Compound & Symmetry & Method & Result \\
\hline
BaMg$_4$Au & Pmma & r2SCAN & EFG tensor eigenvalue V$_{zz}$ for Ba -5.07 ×10²¹ V/m²; EFG asymmetry parameter η at the Ba site 0.88; Ba quadrupolar coupling magnitude 28.9 MHz; Ba NQR frequency ν$_{NQR}$ (highest line) 16.2 MHz \\
Th$_2$NbB$_6$C$_3$ & P6/mmm & r2SCAN & EFG tensor eigenvalue V$_{zz}$ for C -0.94 ×10²¹ V/m²; EFG asymmetry parameter η at the C site 0.12 \\